Simulation summary

According to r2SCAN, L12 Mg3In (space group Pm-3m) has a plasma energy in r2SCAN of 7.82 eV, a resistivity at 300 K of a square wire 8 nm wide in r2SCAN of 17.7 μΩ cm, a phonon-limited resistivity at 77 K by Ziman's formula in r2SCAN of 1.08 μΩ cm, a rise of the phonon-limited resistivity with temperature at 300 K in r2SCAN of 0.357 % per K, a Drude lifetime of the electrons at 300 K in r2SCAN of 13.0 fs and a ratio of the highest to the lowest resistivity by direction in r2SCAN of 1. At the r2SCAN level, LiYNi2As2 (space group P-3m1) shows a plasma energy in r2SCAN of 4.82 eV, a resistivity at 300 K of a square wire 8 nm wide in r2SCAN of 31.3 μΩ cm, a phonon-limited resistivity at 77 K by Ziman's formula in r2SCAN of 3.40 μΩ cm, a rise of the phonon-limited resistivity with temperature at 300 K of 0.36 % per K, a Drude lifetime of the electrons at 300 K in r2SCAN of 10.1 fs and a ratio of the highest to the lowest resistivity by direction in r2SCAN of 1.29. According to r2SCAN, ThNi₂H₂ (space group P6/mmm, hexagonal) has a plasma energy in r2SCAN of 5.30 eV, a resistivity at 300 K of a square wire 8 nm wide in r2SCAN of 17.7 μΩ cm, a phonon-limited resistivity at 77 K by Ziman's formula in r2SCAN of 3.04 μΩ cm, a rise of the phonon-limited resistivity with temperature at 300 K of 0.42 % per K, a Drude lifetime of the electrons at 300 K in r2SCAN of 9.8 fs and a ratio of the highest to the lowest resistivity by direction in r2SCAN of 1.79. According to r2SCAN, Ce₂RuN₃ (space group Immm, orthorhombic) has a plasma energy in r2SCAN of 3.36 eV, a resistivity at 300 K of a square wire 8 nm wide in r2SCAN of 10.3 μΩ cm, a phonon-limited resistivity at 77 K by Ziman's formula in r2SCAN of 2.51 μΩ cm, a rise of the phonon-limited resistivity with temperature at 300 K of 0.40 % per K, a Drude lifetime of the electrons at 300 K in r2SCAN of 21.6 fs and a ratio of the highest to the lowest resistivity by direction in r2SCAN of 67.25. At the r2SCAN level, B2 YZn (space group Pm-3m) shows a plasma energy in r2SCAN of 4.52 eV, a resistivity at 300 K of a square wire 8 nm wide in r2SCAN of 52.1 μΩ cm, a phonon-limited resistivity at 77 K by Ziman's formula of 7.16 μΩ cm, a rise of the phonon-limited resistivity with temperature at 300 K in r2SCAN of 0.35 % per K, a Drude lifetime of the electrons at 300 K in r2SCAN of 6.2 fs and a ratio of the highest to the lowest resistivity by direction in r2SCAN of 1. At the r2SCAN level, MgCu2-type SrAl₂ (space group Fd-3m, cubic) shows a plasma energy in r2SCAN of 5.35 eV, a resistivity at 300 K of a square wire 8 nm wide in r2SCAN of 36.3 μΩ cm, a phonon-limited resistivity at 77 K by Ziman's formula in r2SCAN of 2.20 μΩ cm, a rise of the phonon-limited resistivity with temperature at 300 K in r2SCAN of 0.374 % per K, a Drude lifetime of the electrons at 300 K in r2SCAN of 9.7 fs and a ratio of the highest to the lowest resistivity by direction in r2SCAN of 1. According to r2SCAN, BaHg₂ (space group P6/mmm, hexagonal) has a plasma energy in r2SCAN of 4.15 eV, a phonon-limited resistivity at 77 K by Ziman's formula in r2SCAN of 11.51 μΩ cm, a rise of the phonon-limited resistivity with temperature at 300 K in r2SCAN of 0.34 % per K, a Drude lifetime of the electrons at 300 K in r2SCAN of 5.9 fs, a ratio of the highest to the lowest resistivity by direction of 1.00 and a phonon-limited resistivity at 300 K along the best direction of 48.02 μΩ cm. According to r2SCAN, antiperovskite Ni₃InN has a plasma energy in r2SCAN of 3.03 eV, a resistivity at 300 K of a square wire 8 nm wide in r2SCAN of 44.0 μΩ cm, a phonon-limited resistivity at 77 K by Ziman's formula in r2SCAN of 3.86 μΩ cm, a rise of the phonon-limited resistivity with temperature at 300 K in r2SCAN of 0.37 % per K, a Drude lifetime of the electrons at 300 K in r2SCAN of 21.0 fs and a ratio of the highest to the lowest resistivity by direction in r2SCAN of 1. According to r2SCAN, Zr₂TcIn (space group P4/mmm, tetragonal) has a plasma energy in r2SCAN of 2.58 eV, a resistivity at 300 K of a square wire 8 nm wide in r2SCAN of 64.5 μΩ cm, a phonon-limited resistivity at 77 K by Ziman's formula in r2SCAN of 5.15 μΩ cm, a rise of the phonon-limited resistivity with temperature at 300 K in r2SCAN of 0.361 % per K, a Drude lifetime of the electrons at 300 K in r2SCAN of 22.6 fs and a ratio of the highest to the lowest resistivity by direction in r2SCAN of 1.13. According to r2SCAN, ZrAuIn2 (space group P4/mmm) has a plasma energy in r2SCAN of 4.62 eV, a resistivity at 300 K of a square wire 8 nm wide in r2SCAN of 31.5 μΩ cm, a phonon-limited resistivity at 77 K by Ziman's formula in r2SCAN of 4.33 μΩ cm, a rise of the phonon-limited resistivity with temperature at 300 K in r2SCAN of 0.346 % per K, a Drude lifetime of the electrons at 300 K in r2SCAN of 10.8 fs and a ratio of the highest to the lowest resistivity by direction in r2SCAN of 1.33. According to r2SCAN, Re₃N (space group P-6m2, hexagonal) has a plasma energy in r2SCAN of 6.25 eV, a resistivity at 300 K of a square wire 8 nm wide in r2SCAN of 14.7 μΩ cm, a phonon-limited resistivity at 77 K by Ziman's formula in r2SCAN of 1.65 μΩ cm, a rise of the phonon-limited resistivity with temperature at 300 K in r2SCAN of 0.40 % per K, a Drude lifetime of the electrons at 300 K in r2SCAN of 8.7 fs and a ratio of the highest to the lowest resistivity by direction in r2SCAN of 1.55. According to r2SCAN, BaCu₆P₂ (space group P4/mmm, tetragonal) has a plasma energy in r2SCAN of 4.49 eV, a resistivity at 300 K of a square wire 8 nm wide in r2SCAN of 28.7 μΩ cm, a phonon-limited resistivity at 77 K by Ziman's formula in r2SCAN of 3.39 μΩ cm, a rise of the phonon-limited resistivity with temperature at 300 K of 0.36 % per K, a Drude lifetime of the electrons at 300 K in r2SCAN of 12.5 fs and a ratio of the highest to the lowest resistivity by direction in r2SCAN of 1.97. At the r2SCAN level, AuCu3-type LaBi₃ shows a plasma energy in r2SCAN of 6.52 eV, a resistivity at 300 K of a square wire 8 nm wide in r2SCAN of 49.5 μΩ cm, a phonon-limited resistivity at 77 K by Ziman's formula in r2SCAN of 8.38 μΩ cm, a rise of the phonon-limited resistivity with temperature at 300 K in r2SCAN of 0.34 % per K, a Drude lifetime of the electrons at 300 K in r2SCAN of 3.3 fs and a ratio of the highest to the lowest resistivity by direction in r2SCAN of 1. At the r2SCAN level, AuCu3-type YIn₃ shows a plasma energy in r2SCAN of 6.56 eV, a resistivity at 300 K of a square wire 8 nm wide in r2SCAN of 28.7 μΩ cm, a phonon-limited resistivity at 77 K by Ziman's formula in r2SCAN of 2.62 μΩ cm, a rise of the phonon-limited resistivity with temperature at 300 K in r2SCAN of 0.35 % per K, a Drude lifetime of the electrons at 300 K in r2SCAN of 8.6 fs and a ratio of the highest to the lowest resistivity by direction in r2SCAN of 1. According to r2SCAN, Hf₂Al₃ (space group Fdd2, orthorhombic) has a plasma energy in r2SCAN of 3.44 eV, a resistivity at 300 K of a square wire 8 nm wide in r2SCAN of 36.2 μΩ cm, a phonon-limited resistivity at 77 K by Ziman's formula in r2SCAN of 5.15 μΩ cm, a rise of the phonon-limited resistivity with temperature at 300 K of 0.37 % per K, a Drude lifetime of the electrons at 300 K in r2SCAN of 12.9 fs and a ratio of the highest to the lowest resistivity by direction in r2SCAN of 2.17. According to r2SCAN, ScSn₂ (space group I4₁/amd, tetragonal) has a plasma energy in r2SCAN of 4.34 eV, a resistivity at 300 K of a square wire 8 nm wide in r2SCAN of 41.0 μΩ cm, a phonon-limited resistivity at 77 K by Ziman's formula in r2SCAN of 5.47 μΩ cm, a rise of the phonon-limited resistivity with temperature at 300 K in r2SCAN of 0.354 % per K, a Drude lifetime of the electrons at 300 K in r2SCAN of 8.4 fs and a ratio of the highest to the lowest resistivity by direction in r2SCAN of 2.68.